Calculated properties

rhombohedral Ca4MgIn3 [R-3m] was studied in PET-OMat-S (machine-learned potential) (remark: without LO-TO splitting), where its highest zone-center phonon frequency equals 197 cm⁻¹.
Within HISS, monoclinic C6H6S6 [P21/c] (at 6 GPa) is found to have a theoretical band gap of 3.6 eV.
CdHfN2 [I41/amd] was studied in DFT-r2SCAN, where its elastic constant C33 equals 209.6 GPa, its elastic constant C44 equals 110.6 GPa, its Poisson's ratio (Hill average) equals 0.284, its longitudinal speed of sound in a polycrystal equals 5.566 km/s, its transverse speed of sound in a polycrystal equals 3.057 km/s and its elastic Debye temperature equals 435.0 K.
Within SevenNet-l3i5 (machine-learned potential), orthorhombic ordered Sn0.25Ge0.75S [Pmmm] is found to have a volume of 21 Å³ per atom.
Within rigid-ion Morse (force field), rhombohedral SrZnO2 [R-3m] (remark: doubtful: it relaxed to a cell whose proportions differ from the given one's by over 8%) is found to have an elastic constant C11 of 54.09 GPa, an elastic constant C12 of 22.19 GPa, an elastic constant C13 of 34.89 GPa, an elastic constant C33 of 205.2 GPa and an elastic constant C44 of -36.31 GPa.
monoclinic Ge10SiC [Cm] was studied in r2SCAN+SOC, where its theoretical band gap equals 0.0 eV.
tetragonal MnRu2PdCo2 [P4mm] was studied in PBEsol+DMFT (remark: not the ground state), where its largest lasting moment of a d shell in the paramagnet equals 3.309 μB and its largest instantaneous moment of a d shell equals 3.518 μB.
Within MS0, orthorhombic C2Cl4N3P [Cmcm] is found to have a hole mass (harmonic mean over directions) of 2.058 m_e.
Within DFT-PBEsol, Rb2Pb3Te5 [C2/m] (on the lattice of Rb2Ge3Te5) is found to have a bulk modulus of 23 GPa.
Within DFT-r2SCAN, monoclinic TaNb3As2P2 [C2] (+4.5% biaxial strain in the (001) plane, other dimensions held) is found to have a theoretical band gap of 0.0 eV.
Within r2SCAN+SOC, orthorhombic ZnIn5 [Cmmm] is found to have a density of states within about 0.2 eV of the Fermi level of 0.418 states/eV per atom.
Within DFT-PBEsol, tetragonal K2CuAuBr6 [I4/mmm] is found to have a volume of 30 Å³ per atom.